First-principles data

[PW91] MoSeS [P-3m1], nanosheet, layer count 1 (remark: doubtful): ionization potential = 5.24 eV
[PBE] ZrTiN2 [R-3m], (11-20) facet, film 4.7 angstroms in thickness: mean distance to the nearest neighbour = 2.120 Å, distance between the film's outermost nuclei = 3.163 Å, shortest distance between two atoms = 2.024 Å
[PBEsol] CuAlTe2 [R-3m], neutral point defect Cu_{Al}, supercell size: 28 atoms: mean outward shift of the defect site's first shell of neighbours = -0.053 Å, largest shift of a host atom = 0.075 Å
[r2SCAN] GaAlPAs [Pmm2], neutral As-on-Al antisite (site 3 of 3), 24-atom cell, from the pure elements: defect formation energy = 3.00 eV